Σ = 13 (510)[001] symmetrical tilt grain boundary decorated with magnesium in face-centred cubic Al, replacing Al, 2.46 solute atoms per nm² by r²SCAN → shortest magnesium-aluminum distance 2.96 angstrom, normal expansion relative to the clean grain boundary -0.06 angstrom